Simulation summary

AlPS₄ in P4̄2c, silicon dopant on an aluminum site (Si_Al), at the defect's most favorable μ limit / r2SCAN+rVV10 with HSE06 band edges / defect formation energy with E_F halfway between the VBM and CBM 1.07 eV
Na₂CaZrSi₂O₇F₂ in P2₁/c, fluorine vacancy (V_F), Wyckoff 4e, x = 0.13, y = 0.61, z = 0.52 / r2SCAN with HSE06 band edges (remark: further charges may be stable) / E_ZPL (hole capture, initial charge 0) 5.34 eV / d_FC (hole capture, initial charge state 0) 1.24 eV / average phonon energy for hole capture in charge state 0 53 meV / lower bound on the electron–phonon coupling strength (Huang–Rhys S) for hole capture at defect charge 0 23.5 / classical activation barrier to radiationless hole capture at a centre of charge 0 3.40 eV / free-to-bound emission peak (radiative hole capture, initial q = 0) 4.10 eV
YMgAlSe4 in Imma, Y vacancy, in the growth that favours it most / r2SCAN+rVV10 with HSE06 band edges / defect formation energy with E_F halfway between the VBM and CBM 2.55 eV
Mg₆HfS₈(210) in Fm3̄m, outermost layer Mg₂S₂ (out of Mg₂HfS₄), subsurface Mg₄S₄, from the bulk band edges / HSE06 / conduction band minimum below the vacuum level 2.96 eV
Ga₃O₃(PO₄) in R3m, nitrogen dopant on an oxygen site (N_O), at (0, 0, 0.82), Wyckoff 3a / HSE06 / charge-state transition level (+/0) referenced to the VBM 1.09 eV / charge-state transition level (+/0) under the CBM 4.34 eV / charge-state transition level (0/-) referenced to the VBM 1.81 eV / charge-state transition level (0/-) under the CBM 3.62 eV
monoclinic HfO₂, calcium–magnesium complex (Ca_Hf–Mg_Hf) / HSE06 (remark: the host may rearrange around Ca_Hf–Mg_Hf(0); shallow levels aren't counted) / highest stable q 0 e
Os₂Si₃ in Pbcn, phosphorus dopant on a silicon site (P_Si), Wyckoff position 8d at (0.13, 0.4, 0.4) / r2SCAN with HSE06 band edges / charge-state transition level (+/0) referenced to the VBM 1.42 eV / charge-state transition level (+/0) under the CBM 0.00 eV
HgCd₂Te₂Se(100) in Cmc2₁, outermost layer HgSe, subsurface Cd, from the bulk band edges / r2SCAN+rVV10 / conduction band minimum below the vacuum level 4.91 eV